C16H13CuIN2P (P-1) by r2SCAN+rVV10 → Vzz(I) 23.8 ×10²¹ V/m², electric field gradient asymmetry η at the iodine nucleus 0.21, magnitude of e²qQ/h at the I site 395 MHz, highest-frequency I NQR line 118 MHz
ZnMnTi(PO4)3 (Cc) by r2SCAN+U → Vzz(Zn) 3.01 ×10²¹ V/m², electric field gradient asymmetry η at the zinc nucleus 0.99, magnitude of e²qQ/h at the Zn site 8.88 MHz, highest-frequency Zn NQR line 2.36 MHz, Vzz(Mn) -7.69 ×10²¹ V/m², electric field gradient asymmetry η at the manganese nucleus 0.35
Sc4FeZn (C2/c) by DFT (r2SCAN) → Vzz(Fe) -4.24 ×10²¹ V/m², electric field gradient asymmetry η at the iron nucleus 0.06, Vzz(Zn) -2.31 ×10²¹ V/m², electric field gradient asymmetry η at the zinc nucleus 0.21, magnitude of e²qQ/h at the Zn site 6.82 MHz, highest-frequency Zn NQR line 2.03 MHz
DyCrB4 (Pbam) by DFT (r2SCAN) → Vzz(Cr) 2.38 ×10²¹ V/m², electric field gradient asymmetry η at the chromium nucleus 0.58, magnitude of e²qQ/h at the Cr site 8.62 MHz, highest-frequency Cr NQR line 4.54 MHz
ordered WMnFeGa0.5Al0.5 (P-4m2) by DFT (r2SCAN) → Vzz(Mn) 1.76 ×10²¹ V/m², electric field gradient asymmetry η at the manganese nucleus 0.31, magnitude of e²qQ/h at the Mn site 14.1 MHz, highest-frequency Mn NQR line 4.14 MHz, Vzz(Fe) -0.58 ×10²¹ V/m², electric field gradient asymmetry η at the iron nucleus 0.34
La6RuZn5 (Immm) by DFT (r2SCAN) → Vzz(Ru) 3.72 ×10²¹ V/m², electric field gradient asymmetry η at the ruthenium nucleus 0.56, magnitude of e²qQ/h at the Ru site 41.4 MHz, highest-frequency Ru NQR line 11.8 MHz
ThPu2Se3 (C2/m) by r2SCAN+rVV10 → Vzz(Th) 3.48 ×10²¹ V/m², electric field gradient asymmetry η at the thorium nucleus 0.51, magnitude of e²qQ/h at the Th site 262 MHz, highest-frequency Th NQR line 75.0 MHz
MgZrNi (Cmcm) by DFT (r2SCAN) → Vzz(Mg) -1.35 ×10²¹ V/m², electric field gradient asymmetry η at the magnesium nucleus 0.23, magnitude of e²qQ/h at the Mg site 6.48 MHz, highest-frequency Mg NQR line 1.92 MHz, Vzz(Zr) 3.34 ×10²¹ V/m², electric field gradient asymmetry η at the zirconium nucleus 0.56
Hg2CdGeF6 (C2/m) by r2SCAN+rVV10 → Vzz(Cd) -8.49 ×10²¹ V/m², electric field gradient asymmetry η at the cadmium nucleus 0.11, Vzz(Ge) -6.25 ×10²¹ V/m², electric field gradient asymmetry η at the germanium nucleus 0.04, magnitude of e²qQ/h at the Ge site 29.6 MHz, highest-frequency Ge NQR line 4.93 MHz
Lu2O3 (Ia-3) by DFT (r2SCAN) → Vzz(O) 1.51 ×10²¹ V/m², electric field gradient asymmetry η at the oxygen nucleus 0.40, magnitude of e²qQ/h at the O site 0.932 MHz, highest-frequency O NQR line 0.271 MHz
Sr6RhPd2 (P21/c) by DFT (r2SCAN) → Vzz(Rh) -1.45 ×10²¹ V/m², electric field gradient asymmetry η at the rhodium nucleus 0.98, Vzz(Pd) -3.75 ×10²¹ V/m², electric field gradient asymmetry η at the palladium nucleus 0.98, magnitude of e²qQ/h at the Pd site 59.9 MHz, highest-frequency Pd NQR line 15.9 MHz
Mn2Pd5Sb (Pbam) by DFT (r2SCAN) → Vzz(Mn) -1.21 ×10²¹ V/m², electric field gradient asymmetry η at the manganese nucleus 1, magnitude of e²qQ/h at the Mn site 9.63 MHz, highest-frequency Mn NQR line 2.55 MHz, Vzz(Sb) 4.18 ×10²¹ V/m², electric field gradient asymmetry η at the antimony nucleus 0.04
Sc2Pd3Cu3 (Pmmm) by DFT (r2SCAN) → Vzz(Sc) 0.79 ×10²¹ V/m², electric field gradient asymmetry η at the scandium nucleus 0.35, magnitude of e²qQ/h at the Sc site 4.21 MHz, highest-frequency Sc NQR line 0.890 MHz
Cs2Tl2Te2Se (C2/m) by r2SCAN+rVV10 → Vzz(Cs) 7.29 ×10²¹ V/m², electric field gradient asymmetry η at the cesium nucleus 0.19, magnitude of e²qQ/h at the Cs site 0.605 MHz, highest-frequency Cs NQR line 0.129 MHz, Vzz(Tl) -13.8 ×10²¹ V/m², electric field gradient asymmetry η at the thallium nucleus 0.74
Ac2MgGeO6 (P4/mmm) by DFT (r2SCAN) → Vzz(Mg) -2.49 ×10²¹ V/m², electric field gradient asymmetry η at the magnesium nucleus 0.00, magnitude of e²qQ/h at the Mg site 12.0 MHz, highest-frequency Mg NQR line 3.59 MHz, Vzz(Ac) -4.94 ×10²¹ V/m², electric field gradient asymmetry η at the actinium nucleus 0.18
MgNi4Sn (F-43m) by DFT (r2SCAN) → Vzz(Mg) 0.00 ×10²¹ V/m², Vzz(Ni) -4.25 ×10²¹ V/m², electric field gradient asymmetry η at the nickel nucleus 0.00, magnitude of e²qQ/h at the Ni site 16.7 MHz, highest-frequency Ni NQR line 8.33 MHz, Vzz(Sn) 0.00 ×10²¹ V/m²